Simulation summary

| crystal | space group | case | method | remark | result | experiment |
|---|---|---|---|---|---|---|
| HfScIn | P4/nmm, No. 129 | - | r²SCAN | - | frequency of the lowest Γ-point optical mode (negative values denote imaginary frequencies) 75.15 1/cm | - |
| KBa2SbO | P4/mmm, No. 123 | - | r²SCAN | - | formation energy -1.74 eV/atom | - |
| 4H-ZnS | - | at 2.5 gigapascals | GLLB-SC | - | calculated min. direct gap 3.862 eV | ZnS (4H, P63mc) at ambient pressure: band gap = 3.85 eV |
| HfZrVN3 | P3m1, No. 156 | - | mBEEF | not the ground state; doubtful | volume 10.7 Å³ per atom | - |